Calculated properties

* monoclinic Al$_3$As$_2$BP$_2$ (space group Pm, monoclinic): DFT-LDA (remark: doubtful: it includes the strain energy of another functional's geometry) energy of formation -0.31 eV/atom
* WRuNi2 (space group I4/mmm): HSE (remark: doubtful: it includes the strain energy of another functional's geometry) energy of formation 0.09 eV/atom
* orthorhombic Pb$_2$SeTe$_3$Zn$_2$ (space group Pmm2, orthorhombic): DFT-LDA (remark: doubtful: it includes the strain energy of another functional's geometry) energy of formation -0.23 eV/atom
* Sr3As2 (space group Fdd2): GGA-PBEsol energy of formation -1.01 eV/atom; vs measured: Sr3As2 (phase not stated): formation enthalpy -147.3 kcal/mol, or -1.278 eV/atom (298 K)
* Ba3N2 (space group C2/m): MACE-MPA-0 (machine-learned potential) energy of formation -0.39 eV/atom; vs measured: Ba3N2 (phase not stated): formation enthalpy -373 kJ/mol (298 K)
* rhombohedral AgAl$_2$Cu$_2$Ni$_3$ (space group R3m, rhombohedral): MACE-MPA-0 (machine-learned potential) energy of formation -0.19 eV/atom
* monoclinic Ge$_2$N$_4$Si (space group P2$_1$/m, monoclinic): DFT-LDA (remark: doubtful: it includes the strain energy of another functional's geometry) energy of formation -0.81 eV/atom
* orthorhombic Cr$_3$Mn$_2$Nb$_2$Ru (space group Pmmm, orthorhombic): DFT-LDA (remark: doubtful: it includes the strain energy of another functional's geometry) energy of formation 0.12 eV/atom
* trigonal AlGaN$_2$ (space group P3m1, trigonal), P3m1 site ordering, fraction of unlike pairs = 12%: r²SCAN energy of formation -1.18 eV/atom
* trigonal Hg$_4$Se$_5$TeZn$_2$ (space group P3m1, trigonal): HSE (remark: doubtful: it includes the strain energy of another functional's geometry) energy of formation -0.43 eV/atom
* tetragonal CsO$_4$Rb$_2$Re (space group P$\bar{4}$2$_1$m, tetragonal): r²SCAN energy of formation -1.81 eV/atom
* trigonal Al$_2$N$_2$TaTi$_3$ (space group P$\bar{3}$m1, trigonal), P$\bar{3}$m1 site ordering, fraction of unlike pairs = 17%: r²SCAN energy of formation -1.19 eV/atom
* trigonal Mg$_2$O$_4$Si (space group P$\bar{3}$m1, trigonal): r²SCAN energy of formation -3.06 eV/atom; vs measured: Mg2O4Si (Pnma): formation enthalpy -2174 kJ/mol (298 K)
* RuRhNi3Al5 (space group P4mm): MS1 energy of formation -0.82 eV/atom
* monoclinic Ag$_2$Se$_2$Sr (space group C2/c, monoclinic): PET-OMat-S (machine-learned potential) energy of formation -0.84 eV/atom
* cubic GaHf$_4$O$_8$ (space group F$\bar{4}$3m, cubic): GGA-PBEsol energy of formation -2.85 eV/atom